DFT results

r2SCAN+rVV10 predicts that amorphous zinc gallium tin oxide (Zn0.42Ga0.3Sn0.28O1.43) (remark: a learned potential made the glass) has a minimum thermal conductivity at 300 K (Cahill-Pohl model) of 0.98 W/(m K), a Cahill-Pohl lower limit to the thermal conductivity at high T of 1.1 W/(m K), a longitudinal sound velocity of 5.21 km s⁻¹ and a transverse speed of sound of 2.69 km s⁻¹.
r2SCAN+rVV10 gives amorphous Se-Ge-S (28 at.% Ge and 19 at.% S, balance Se) (remark: a learned potential made the glass) a harmonic phonon specific heat at 100 K of 0.226 J g⁻¹ K⁻¹, a harmonic phonon specific heat at 150 K of 0.280 J g⁻¹ K⁻¹, a harmonic phonon specific heat at 200 K of 0.310 J g⁻¹ K⁻¹, a harmonic phonon specific heat at 250 K of 0.327 J g⁻¹ K⁻¹, a harmonic phonon specific heat at 300 K of 0.338 J g⁻¹ K⁻¹ and a harmonic phonon specific heat at 400 K of 0.349 J g⁻¹ K⁻¹.